Simulation summary

crystal; symmetry; case; theory; remark; result
CsRbGeBr3I3; C2; on the lattice of CsRbSnBr3I3; PBEsol; doubtful: the gap is so narrow that the bands may be inverted; direction-averaged hole mass m_h (harmonic mean) 0.855 m₀
ordered Sn0.25Si0.75O2; Fmm2; -; LDA; doubtful; direction-averaged hole mass m_h (harmonic mean) 1.957 m₀
cubic perovskite YAlO3; -; -; PBE; -; "direction-averaged hole mass m_h (harmonic mean) 0.731 m₀; Voigt–Reuss–Hill shear modulus 136.9 GPa; Young's modulus (Voigt–Reuss–Hill average) 334.3 GPa; elastic constant C11 365.4 GPa; elastic constant C12 117.0 GPa"
beta-HGaO2; -; -; LDA; doubtful; direction-averaged hole mass m_h (harmonic mean) 1.074 m₀
Hf3ZrO8; P-42m; -; LDA; doubtful; direction-averaged hole mass m_h (harmonic mean) 1.229 m₀
InAlO3; R32; -; mBJ; doubtful; direction-averaged hole mass m_h (harmonic mean) 1.473 m₀
In2AlPAs2; Cm; at 2 GPa; PBEsol; -; direction-averaged hole mass m_h (harmonic mean) 0.110 m₀
InI; -; two-dimensional crystal; PBEsol; -; direction-averaged hole mass m_h (harmonic mean) 0.237 m₀
ScTaO4; I-4m2; -; AM05; -; direction-averaged hole mass m_h (harmonic mean) 1.915 m₀
KGaF4; I-4m2; -; revPBE; -; direction-averaged hole mass m_h (harmonic mean) 4.678 m₀
PbSnO2; P4mm; -; rev-vdW-DF2; -; direction-averaged hole mass m_h (harmonic mean) 1.930 m₀
Ga2Al2AsSb3; R3m; -0.75% uniaxial strain along [0001]; LDA; -; "direction-averaged hole mass m_h (harmonic mean) 0.110 m₀; energy relative to the unstrained structure 0.503 meV/atom; axial stress under uniaxial loading (tensile positive) -0.812 GPa"
ordered Sn0.125Si0.875C; R3m; uniaxially strained by +1% along [11-20]; PBE; -; "direction-averaged hole mass m_h (harmonic mean) 0.614 m₀; energy relative to the unstrained structure 1.386 meV/atom; axial stress under uniaxial loading (tensile positive) 3.936 GPa"
ZnCdSn4O6; Cm; ε_biax = +1.5% in the (010) plane; PBE; doubtful; direction-averaged hole mass m_h (harmonic mean) 1.755 m₀
HfTiSnSiO8; Pmmm; -; AM05; -; direction-averaged hole mass m_h (harmonic mean) 2.196 m₀
WMoS2Se2; P-6m2; -; LDA; -; "direction-averaged hole mass m_h (harmonic mean) 0.770 m₀; Voigt–Reuss–Hill shear modulus 44.96 GPa; Young's modulus (Voigt–Reuss–Hill average) 107.6 GPa; elastic constant C11 230.3 GPa; elastic constant C12 50.84 GPa"
Sn2SbTaO6; Amm2; -; r2SCAN+rVV10; -; direction-averaged hole mass m_h (harmonic mean) 0.608 m₀
Al3PAs2; Imm2; on the lattice of Ga3PAs2; PBEsol; -; "direction-averaged hole mass m_h (harmonic mean) 0.275 m₀; Voigt–Reuss–Hill shear modulus 41.51 GPa; Young's modulus (Voigt–Reuss–Hill average) 106.5 GPa; Poisson's ratio ν_H in the Hill approximation 0.282; longitudinal wave velocity of the polycrystalline aggregate 6.413 km s⁻¹"
RbKCa2F6; Fm-3m; +2% uniaxial strain along [001]; r²SCAN; doubtful; direction-averaged hole mass m_h (harmonic mean) 3.767 m₀
Sr2PbSnO6; C2/m; -; PBE; doubtful; direction-averaged hole mass m_h (harmonic mean) 2.002 m₀
InGaAl2O6; Cm; under +1.5% shear between [001] and [010]; r²SCAN; doubtful; direction-averaged hole mass m_h (harmonic mean) 4.073 m₀
PbSnS2; P3m1; -; r²SCAN; -; direction-averaged hole mass m_h (harmonic mean) 0.263 m₀
InGaAlP3; Cm; -4.5% uniaxial strain along [010], other dimensions held; RPBE; -; direction-averaged hole mass m_h (harmonic mean) 0.278 m₀
Ga2AlB3N6; Amm2; -; PBE+D3(BJ); doubtful; direction-averaged hole mass m_h (harmonic mean) 0.841 m₀